Calculated properties

compound	symmetry	functional	remark	E_f [eV per atom]
Sc2ZnC	P6_3/mmc, No. 194	DFT-r2SCAN	-	-0.5
Mn2SnO4	Cmmm	DFT-r2SCAN	-	-1.8
Sc4SnB2Se	P-6m2, No. 187	DFT (LDA)	-	-0.7
Ba3CoO6	C2/m, No. 12	optB86b-vdW	doubtful: it includes the strain energy of another functional's geometry	-2.1
HfCuPd3Zn	R3m	DFT (LDA)	doubtful: it includes the strain energy of another functional's geometry	-0.4
MgLaNi2As2	P-3m1, No. 164	DFT-r2SCAN	-	-0.9
Cd2Sn2S3Se	Cm	WC	doubtful: it includes the strain energy of another functional's geometry	-0.5
Sr2Pd3Ge	R-3m, No. 166	rMS-RPBEl	doubtful: it includes the strain energy of another functional's geometry	-0.6
Hf4PtRh	P4/mmm, No. 123	PET-MAD-S 1.6 (machine-learned potential)	-	-0.7
double perovskite barium indium tantalate	-	DFT-r2SCAN	-	-3.0
InGa2Al2As5	I-4m2, No. 119	revTPSS	doubtful: it includes the strain energy of another functional's geometry	-0.3
Ba2CeRuO6	Fm-3m	DFT-HSE06	-	-2.6